Simulation summary

Pt7IrO15F (space group P32) by B3LYP => magnetization M 0.00 μ_B/atom
SrPdF₆ (space group R-3, rhombohedral) by r²SCAN+rVV10 => calculated band gap 2.70 eV